DFT results

a regular Si-O bond near the interface of SiO2 on Si0.75Ge0.25(001) strained to Si, 0.6 Å into the Si0.75Ge0.25 from interface 1, total charge 0, reaction: Si-O + H2 → Si-H + H-O; r2SCAN + harmonic transition-state theory (remark: one path at one site in one model; the reactants have a lower arrangement; only H's modes are counted; no tunnelling; not checked against measurements); ratio of forward rate constants for H and D, k_f(H)/k_f(D), at 125 °C 2.0; ratio of forward rate constants for H and D, k_f(H)/k_f(D), at 400 °C 2.0
bare TiN(100), reaction MoCl5 → MoCl4* + Cl* at a full inhibitor layer of pyridine (bound by pyridine → C5H4N* + ½ H2; 4.5 per nm²), 1.78 nm² cell; rev-vdW-DF2//r2SCAN+rVV10 (remark: not checked against measurements); energy change of reaction from isolated reactants to adsorbed products -1.90 eV
single gas-phase pair of neutral Cs and Hf atoms, lowest-energy electronic solution found, head-on encounter, energy as E_CM; scalar-relativistic LDA (remark: not checked against measurements; lacks spin-orbit coupling, which matters here); minimum approach distance at an energy of 1 eV 2.331 angstrom; minimum approach distance at an energy of 3 eV 2.140 angstrom; minimum approach distance at an energy of 10 eV 1.870 angstrom; minimum approach distance at an energy of 30 eV 1.592 angstrom; minimum approach distance at an energy of 100 eV 1.276 angstrom
monolayer CuInP2S6 in the CuInP2S6-type structure, biaxially strained by -2%, homogeneous polarization reversal with the lattice clamped; LDA (remark: not checked against measurements); switching barrier 151.96 meV per 10-atom cell